Simulation summary

compound & space group & case & functional & remark & magnetic moment [μB per atom] & measured \\
\hline
Cr2HfCN2 & I4/mmm & - & DFT (PBE) & not the ground state & 0.8 & - \\
CdNi3Ge4S8 & Pm, #6 & - & DFT (PBE) & - & 0.1 & - \\
HfEuO2Cl2 & P4mm, #99 & - & DFT (r2SCAN) & - & 1.2 & - \\
iron monoboride & I4_1/amd, #141 & - & revTPSS & - & 0.7 & FeB (FeB type, Pnma): saturation moment per atom 0.56 μB (bulk magnetic measurements) \\
intermetallic CoRu & R-3m, #166 & - & WC & not the ground state; doubtful & 0.3 & - \\
hafnium zirconium chromium nitride HfZrCrN3 & P3m1, #156 & - & SCAN & not the ground state & 0.4 & - \\
CuAu-I-type PdMn & - & +4.5% shear strain between [100] and [001] & DFT (PBE) & - & 0.0 & - \\
cubic double perovskite strontium nickel molybdate & - & -1% biaxial strain in the (001) plane & DFT (PBEsol) & - & 0.2 & - \\
titanium iron oxide TiFeO3 & R3c, #161 & +2.4% uniaxial strain along [0001] & DFT (PBE) & - & 0.0 & - \\
CrP & I4/mmm & - & TPSS & - & 0.0 & - \\
VCu2N2Br & P-6m2, #187 & - & DFT (PBEsol) & - & 0.1 & - \\
lead ferrotantalate & P4/mmm, #123 & on the lattice of Ba2FeTaO6 & LAK & - & 0.5 & - \\